First-principles data

According to LAK on r²SCAN geometries, a Zn atom (bonded to 4 O; 3.26 Å from the defect) at an O vacancy with one H 2.4 Å away (charge -1; as H on metal; the missing O was bonded to 1 Ga and 2 Zn; the metals nearest to the vacant site are Ga at 1.4 Å, Zn at 1.6 Å, Zn at 1.7 Å, Ga at 3.3 Å and Ga at 3.4 Å) in amorphous gallium zinc oxide with an atomic Ga:Zn ratio of 1:1 (remark: such values missed their lab check; a learned potential made the glass; metals trap two of the electrons) has a quadrupole coupling C_Q of ⁶⁷Zn of 36.2 MHz.
At the DFT (r2SCAN) level, an O atom (bonded to 4 Zn; 3.12 Å from the defect) at an O vacancy (charge 0; the missing O was bonded to 1 In and 2 Zn; nearest metals Zn at 1.6 Å, Zn at 1.6 Å, In at 1.9 Å, Zn at 3.3 Å and Zn at 3.4 Å) in amorphous indium zinc oxide with an atomic In:Zn ratio of 1:2 (remark: such values missed their lab check; a learned potential made the glass) shows a quadrupole coupling C_Q of ¹⁷O of -3.32 MHz and a field-gradient asymmetry η of 0.87.
According to hybrid DFT (HSE06), La on Al's site next to Y on Al's site in α-Al2O3 (R-3c) (charge +1, spin 1/2, about C1 symmetry, nucleus: O with 2 Al at 1.88 to 1.95 Å, 1 O at 2.12 Å, 1 La at 2.20 Å and 1 Y at 2.26 Å, 2.12 Å from the atom with the most spin) has an isotropic ¹⁷O hyperfine coupling a of -75.0 MHz, an axial ¹⁷O hyperfine coupling b (A∥ = a + 2b) of -70.1 MHz, a quadrupole coupling eQVzz/h of ¹⁷O of -6.70 MHz, a field-gradient asymmetry η of 0.57, a net spin on the atom (in its Voronoi cell) of 0.414 electrons and a net s spin on the atom (in its PAW sphere) of 0.012 electrons.
At the TASK on r²SCAN+rVV10 geometries level, a shorted FeCAP made of (001)-oriented Pca21 Hf0.5Zr0.5O2 and (111)-oriented, titanium-terminated TiN electrodes (8 cation planes thick, ordered alloy, rock-salt TiN strained to fit the film, abrupt single-domain model, polarization counted from cubic fluorite, with 1/2 O added for each outermost cation at its top interface, polarized away from the top interface) (remark: not checked against measurements; the film became distorted at an interface) shows an out-of-plane electric field in the film (negative if it opposes the polarization) of -2.3 MV/cm.
According to DFT (r2SCAN), a Zn atom (bonded to 5 O at 1.97 to 2.24 Å) in amorphous indium zinc oxide with an atomic In:Zn ratio of 5:1 (defect-free, quenched sample 7) (remark: such values missed their lab check; a learned potential made the glass) has a quadrupole coupling C_Q of ⁶⁷Zn of -17.6 MHz and a field-gradient asymmetry η of 0.61.
At the LAK with a full core hole on r²SCAN geometries level, an O atom (neighbours In at 2.06 Å (which has 5 O), In at 2.09 Å (4 O), In at 2.14 Å (6 O); 3.53 Å from the defect) at an O vacancy (charge +2; the missing O was bonded to 3 In; nearest metals In at 2.5 Å, In at 2.6 Å, In at 2.9 Å, Ga at 3.1 Å and In at 3.2 Å) in amorphous indium gallium oxide with an atomic In:Ga ratio of 3:1 (remark: such values missed their lab check; a learned potential made the glass; includes a lasting rearrangement of the glass) shows a shift of the onset of the O K-edge absorption (relative to the same atom without the defect) of -0.26 eV and a shift of the centroid of the O K-edge absorption (relative to the same atom without the defect) of -0.09 eV.
According to DFT (r2SCAN), Ni interstitial at an a-type TED in hexagonal SiC (P63mc) (4H polytype, Burgers vector 1/3⟨11-20⟩, line along [0001], glide plane (1-100), lowest core structure found, one defect per 10.1 Å of line) has a distance from Ni to its nearest atom (at the core, charge 0) of 2.04 Å, a Löwdin charge of Ni (at the core, charge 0) of 0.69 e, a distance of its best site from the core's centre (charge 0) of 0.4 Å and an excess Voronoi volume of its best site in the clean core (charge 0) of 21.1 %.
According to hybrid DFT (HSE06), a near-interfacial O vacancy in the Al2O3/In0.5Ga0.5As(001) heterostructure (As-terminated substrate) (3.6 Å into the amorphous Al2O3 from interface 2, the lower As-terminated (001) face of In0.5Ga0.5As against Al2O3, at a site bonded to 3 Al) (remark: one site in one model) has a net spin moment (charge state +1) of 1 μB, a shortest distance across the vacancy, Al-Al (charge state +1) of 3.13 Å and a largest Hirshfeld spin of one atom, on Al (charge state +1) of 0.35 μB.
At the DFT (r2SCAN) level, an O atom (neighbours Ga at 1.79 Å (which has 4 O), In at 2.11 Å (5 O), In at 2.14 Å (6 O); 3.22 Å from the defect) at an O vacancy with one H 2.5 Å away (charge -1; as H on metal; the missing O was bonded to 2 Ga and 1 Zn; the metals nearest to the vacant site are Ga at 1.4 Å, Zn at 1.6 Å, Ga at 2.9 Å, Ga at 3.4 Å and Zn at 3.4 Å) in amorphous 2:3:1 indium-gallium-zinc oxide (remark: not checked against measurements; a learned potential made the glass; metals trap two of the electrons, and in HSE06 such forms are almost never as stable as charge +1; without the cell's charged background, about 0.2 eV higher per unit of positive charge; with the core hole its sign may differ) shows an initial-state O 1s binding-energy shift (relative to its element's mean in the defect-free film) of -0.12 eV and an initial-state O 1s binding-energy shift (relative to the same atom without the defect) of -0.88 eV.
According to harmonic transition-state theory on rev-vdW-DF2, CH3OH* → CH2OH* + H* on Ru(0001) with 1.9 chd per nm² (1.59 nm² cell, chd: 1,3-cyclohexadiene) (remark: this method missed its lab check on clean surfaces' barriers) has a log10 of the forward rate constant in s⁻¹ (200 °C) of 4.7, a log10 of the forward rate constant in s⁻¹ (300 °C) of 6.0, a log10 of the forward rate constant in s⁻¹ (400 °C) of 6.9 and a log10 of the backward rate constant in s⁻¹ (300 °C, per site at unit coverages) of 4.7.
At the r²SCAN on HSE06 geometries level, an Y–H defect pair (Y_Hf–H_i) in monoclinic HfO2 (charge +1, spin 1/2, about C1 symmetry, nucleus: Hf with 7 O at 2.04 to 2.23 Å, 2.14 Å from the atom with the most spin) (remark: the isotropic part lacks core polarization) shows an isotropic ¹⁷⁷Hf hyperfine coupling a of -17.2 MHz and an axial ¹⁷⁷Hf hyperfine coupling b (A∥ = a + 2b) of -0.65 MHz.
According to LAK with a full core hole on r²SCAN geometries, the mean spectrum of 8 random O atoms in amorphous In-Ga oxide (In:Ga = 1:5) (defect-free, quenched sample 2, 1 eV broadening, energy scale calibrated to ZnO's measured peak) (remark: such values missed their lab check; a learned potential made the glass) has an onset of the O K-edge absorption (where the cross-section reaches 0.25 Mb) of 532.45 eV, a centroid of the O K-edge absorption (over 528 to 548 eV) of 538.82 eV, a peak energy of the O K-edge absorption (1st of 2 peaks) of 534.6 eV and a peak energy of the O K-edge absorption (2nd of 2 peaks) of 539.0 eV.
At the DFT (r2SCAN) level, an In atom (bonded to 5 O; 3.91 Å from the defect) at two interstitial H from a split H2 (charge 0; as one H on metal and a hydroxyl; the metals nearest to either H are Zn at 1.7 Å, In at 2.1 Å, In at 2.6 Å, In at 2.8 Å and In at 2.9 Å) in amorphous indium zinc oxide with an atomic In:Zn ratio of 2:1 (remark: not checked against measurements; a learned potential made the glass; with the core hole its sign may differ) shows an initial-state In 1s binding-energy shift (relative to its element's mean in the defect-free film) of 0.43 eV and an initial-state In 1s binding-energy shift (relative to the same atom without the defect) of 0.12 eV.
According to binary-encounter-Bethe (BEB) theory on G0W0 levels//ωB97X-D3(BJ), gaseous IF2 (name: iodine difluoride) (remark: not checked against measurements) has an electron energy at the peak of the ionization cross section of 90 eV.
According to DFT (r2SCAN), a Zn atom (neighbours O at 2.01, 2.03, 2.05, 2.08, 2.39 and 2.40 Å; nearest metal In at 3.11 Å; 3.78 Å from the defect) at an O vacancy (charge +2; the missing O was bonded to 2 In and 2 Zn; nearest metals Zn at 1.8 Å, Zn at 2.0 Å, In at 2.4 Å, In at 2.4 Å and Ga at 3.1 Å) in amorphous 5:1:3 indium-gallium-zinc oxide (remark: such values missed their lab check; a learned potential made the glass; includes a lasting rearrangement of the glass) has a quadrupole coupling C_Q of ⁶⁷Zn of 22.0 MHz and a field-gradient asymmetry η of 0.71.
According to HSE06-D3(BJ) on r²SCAN+rVV10 geometries, an antiparallel bilayer of GaSe-type AlS on PtS2 midway between AbC AccA and AbC BaaB stacking (sites lettered from the bottom, anions in capitals, strained to a common lattice) (remark: not checked against measurements) has an electrostatic potential step (vacuum above minus below) of 101.9 mV.
At the HSE06 at r²SCAN's lattice level, a Ge–O defect pair (Ge_Zr–O_i) in monoclinic ZrO2 (charge 0, at a 4-fold site of O, C1 symmetry) (remark: the structure may be metastable in r2SCAN) shows a bond length O-O (at the defect) of 1.401 Å.
At the hybrid DFT (HSE06) level, a S–O defect pair (S_Si–O_i) in diamond cubic Si (Fd-3m) (in its lowest form at each charge) shows a lowest principal value of the elastic dipole (positive if it expands the crystal) (charge +1, Fermi level at the valence band top) of -0.3 eV, a middle principal value of the elastic dipole (positive if it expands the crystal) (charge +1, Fermi level at the valence band top) of 6.9 eV and a highest principal value of the elastic dipole (positive if it expands the crystal) (charge +1, Fermi level at the valence band top) of 17.5 eV.
At the r²SCAN+rVV10 level, the reaction Zn-O + H2O → Zn-OH + H-O of one molecule with one Zn-O bond in ZnSnO3 in the amorphous state (at one 2.01 Å bond picked for a low transition state, with the attacked Zn bonded to 4 O, and the leaving O to 2 Sn and 1 Zn at angles of 98° and 132° to the bond, with the molecule beside it, before it reacts) (remark: a learned potential made the glass; other bonds change too) shows a Bader charge of the attacked Zn of 1.35 e, a Bader charge of the leaving O of -1.29 e, a Bader charge of the molecule's O of -1.32 e and a Bader charge of the transferred H of 0.63 e.
At the r²SCAN ΔSCF on r²SCAN+rVV10 geometries level, an N atom (in C2H7NSSb; bonded to 2 C and Sb; accepting an H bond from O) of the adsorbed product of the step O-Sb(NMe2)2* + H2S → O-Sb(NMe2)(SH)* + HNMe2 (earlier: Sb(NMe2)3 binds at O-H and loses NMe2 as HNMe2) on α-cristobalite SiO2(101) with 4.9 single silanols per nm² (coverage 0.61 per nm²) (remark: not checked against measurements; the product may have lower forms; less sure, as electrons probably drifted into a level that the hole pulls down) shows a core-level N 1s binding-energy shift (relative to N bonded to 2 C and Sb in gaseous Sb(NMe2)3) of 1.03 eV and a final-state (screening) part of the N 1s shift (relative to N bonded to 2 C and Sb in gaseous Sb(NMe2)3) of -0.51 eV.
According to DD-RSH-CAM, a P-for-Te substitution (P_Te) in zinc blende CdTe (F-43m) (remark: this method missed its lab check) has a lowest stable charge of -1 e.
At the one-shot HSE06 on r²SCAN+rVV10 orbitals and geometries level, a P-3m1 hexagonal La2O3 (10-10) film, free-standing, 4 cation layers (indexed on a 3.9 × 3.9 × 6.1 Å cell, 2×1 cell, with 5 H2O taken up on each face per 48 Å² cell) (remark: the same calculation in r2SCAN+rVV10 missed its lab check) shows a surface energy (mean of both faces, relative to the crystal and free H2O at 0 K) of -0.90 J/m².
At the transition-state theory with Eckart tunneling on PW6B95-D3(BJ)//ωB97X-D3(BJ) level, the gas-phase protolysis MoH2Cp2 + HN(CH3)2 → MoH(N(CH3)2)Cp2 + H2 (remark: the same calculation in ωB97M-V missed its lab check on rates) shows a log10 of the rate constant in cm³ molecule⁻¹ s⁻¹ (100 °C, high-pressure limit) of -53.1, a log10 of the rate constant in cm³ molecule⁻¹ s⁻¹ (200 °C, high-pressure limit) of -45.0, a log10 of the rate constant in cm³ molecule⁻¹ s⁻¹ (300 °C, high-pressure limit) of -39.7 and a log10 of the rate constant in cm³ molecule⁻¹ s⁻¹ (400 °C, high-pressure limit) of -36.0.
At the RPBE on rescaled r²SCAN geometries level, F bound to the V vacancy in hexagonal VSi2 (P6222) (remark: not checked against measurements) shows a log10 of the vacancies per host atom needed to trap half of the F (100 °C) of -36.2, a log10 of the vacancies per host atom needed to trap half of the F (400 °C) of -20.5 and a log10 of the vacancies per host atom needed to trap half of the F (800 °C) of -13.2.